First-principles data

[GGA-PBEsol] Sc3Pt2Ga3, (10-10)-cut slab, ~12 Å thick, indexed on the ordered crystal's axes, outermost Pt replaced by Pd: electron work function = 3.61 eV
[SOGGA] Zr2SSe3, substitutional chlorine on the selenium site (site 3 of 3) in a sheet, 1 of 18 replaced (remark: doubtful): electron work function = 4.99 eV
[vdW-DF-cx] orthorhombic Pd3Ge (Pnma), (010)-oriented surface, 11.6 Å thick: electron work function = 4.70 eV
[r²SCAN] orthorhombic PdAg3 (Pmmn), (100)-oriented surface, 11.6 Å thick: electron work function = 4.54 eV
[LDA] MoP, (110)-cut slab, around 8 angstroms thick, outermost phosphorus swapped out for arsenic: electron work function = 4.72 eV
[HSE] rhombohedral Ru2Pt3 (R-3m), (10-11)-oriented surface, 4.7 Å thick: electron work function = 5.26 eV
[MS0] tetragonal BaSrCa2Sb2O (I4mm), (100)-oriented surface, 12.0 Å thick: electron work function = 2.94 eV
[TASK] tetragonal La2Au2Ga (P4/mbm), (100)-oriented surface, 7.9 Å thick: electron work function = 2.44 eV